Calculated properties

With HSE, we obtain for rhombohedral GaY₃O₆ in R3, No. 146 (remark: doubtful: it includes the strain energy of another functional's geometry) an energy of mixing from Ga2O3 and Y2O3 in the R-3c structure of 58.46 meV/atom.